{"compound": "Au₂BrI", "space_group": "R3m, no. 160", "method": "PET-OMat-S (machine-learned potential)", "formation enthalpy [eV/atom]": -0.02}
{"compound": "Ni₆SiGe₂", "space_group": "P6̄, no. 174", "method": "PET-OMat-S (machine-learned potential)", "formation enthalpy [eV/atom]": -0.38}